Computed values

Within optB86b-vdW on r2SCAN geometries, Cr diffusion by exchange with a vacancy in intermetallic Al₃Sc (Pm3̄m, No. 221) (occupying the Al lattice site, associated with a missing Al atom) (remark: the same calculation in r2SCAN missed its lab check) is found to have a Q at fixed vacancy concentration of 1.28 eV.

the transition state of the gas-phase ligand metathesis of WF₆ with Zn(C₂H₅)₂ yielding W(C₂H₅)F₅ and Zn(C₂H₅)F (on the singlet surface) was studied in ωB97X-D3(BJ), where its Zn···F separation in the nascent bond equals 2.48 angstrom and its Mayer bond order between the bond-forming Zn and F atoms equals 0.06.

intermetallic LiIr₃ (Imm2, No. 44) (r²SCAN meta-GGA geometry, axes labelled b, c, a from longest to shortest) was studied in r2SCAN + Boltzmann transport with a constant mean free path (remark: this method missed its lab check), where its 1/(e·abs(mean RH)) at 295 K equals 4.39 ×10²² cm⁻³ and its 295 K Hall mobility per nm of MFP equals 1.84 cm²/Vs.

Within ωB97M-V//ωB97X-D3(BJ), the reaction Te(SiH₃)Cl⁺(g) → Te(SiH₃)(g) + Cl⁺(g) (remark: not checked against measurements) is found to have a D(0 K) of 7.04 eV.